{"formula": "monoclinic hafnia", "case": "Li interstitial defect (Liᵢ), charge +1, atom: Hf with 7 O at 2.10 to 2.22 Å and 1 Li at 2.60 Å, 2.6 Å from the defect", "xc": "r2SCAN ΔSCF", "remark": "such values missed their lab check, which had only other elements; the frozen core may make Hf's shifts 10 to 20% too large", "Hf 4f core-electron binding energy shift (ΔCEBE) relative to the pristine lattice [eV]": 0.26, "initial-state contribution to the Hf 4f core-level shift relative to the perfect crystal [eV]": 0.27, "final-state term of the Hf 4f CLS (referenced to the defect-free bulk) [eV]": -0.01}
{"formula": "amorphous HfO₂ film on amorphous SiO₂", "case": "Hf atom (bonded to 6 O at 2.01 to 2.81 Å; 2.0 Å from the defect's centre; 4.8 Å into the amorphous HfO2 from the interface) at an O vacancy (charge 0; 5.5 Å into the amorphous HfO2 from the interface) in a stack", "xc": "r2SCAN ΔSCF on HSE06 geometries", "remark": "atoms' shifts narrowly missed their lab check; one small model of the interface; the frozen core made Hf's shifts 21% too large in test molecules", "E_B − ⟨E_B⟩ for Hf 4f (average taken inside the amorphous HfO₂ without the defect) [eV]": -1.16}
{"formula": "amorphous HfO₂ film with TiN(001) top and bottom electrodes and 5.2 × 10¹⁴ cm⁻² of extra oxygen", "case": "Hf atom (bonded to 7 O at 2.07 to 2.36 Å; 2.9 Å from the defect's centre; 2.7 Å into the amorphous HfO2 from the electrode's outer plane) at O on N's site (in the electrode's outer plane) in a stack", "xc": "LAK ΔSCF on r2SCAN geometries", "remark": "atoms' shifts narrowly missed their lab check; one small model of the interface; the stack has a lower, rebuilt form; the frozen core made Hf's shifts 21% too large in test molecules", "Hf 4f BE shift vs. the same atom without the defect [eV]": 0.00}